Calculated properties

When h-TiAl2 (P = 4.5 GPa) is calculated with HSE, the mean density of states in a window of roughly ±0.2 eV centred on EF is 0.285 states/eV per atom.
When C5H4N2O2 (P2_1/m, #11) (P = 3 GPa) is calculated with HSE06+D3(BJ), the calculated bandgap is 4.23 eV.
We ran LDA on ordered Zr0.5Ti0.5Se2 (P2/m, #10) (-1% equibiaxial strain in (001)) and found that its mean density of states in a window of roughly ±0.2 eV centred on EF is 0.244 states/eV per atom, its strain energy per atom is 1.380 meV per atom and its average in-plane normal stress (+ tensile, − compressive) is -0.994 GPa.
We ran GGA-PBEsol on CsLiHgF6 (P-31c) and found that its mean density of states in a window of roughly ±0.4 eV centred on EF is 0.604 states/eV per atom and its ΔE relative to the P312 configuration is -0.051 meV per atom.
We ran GGA-PBEsol on Li2CdSiTe4 (I-42m, #121) and found that its volume per atom is 29.7 Å³ per atom.
When Mg2HgZnS4 (Cm) (+1.5% biaxial strain in the (010) plane) is calculated with GGA-PBEsol, the volume per atom is 22.7 Å³ per atom.
When LiIn3P2Te2 (P-4m2, #115) is calculated with GGA-PBEsol, the ΔHf is -0.37 eV/atom.
We ran LDA on Ta2SnS4Se2 (P3m1, #156) and found that its mean density of states in a window of roughly ±0.2 eV centred on EF is 0.711 states/eV per atom.
When CaGe2O5 (P-1, #2) (-2.25% equibiaxial strain in (001)) is calculated with GGA-PBEsol, the strain energy per atom is 9.729 meV per atom and the average in-plane normal stress (+ tensile, − compressive) is -6.175 GPa.
When Ba2Mg4PbSn3 (P-4m2) (on the lattice of Ba2Mg4GaSn3) is calculated with r²SCAN, the average nearest-neighbour interatomic distance is 3.021 Å and the avg. NN distance at the Pb site (4 neighbors) is 2.933 Å.
When CaLaIrAu (Amm2) is calculated with PET-OMat-S (machine-learned potential), the ΔHf is -0.71 eV/atom.
When HfNi6Ge6 (P6/mmm, #191) is calculated with GGA-PBEsol, the ΔHf is -0.42 eV/atom.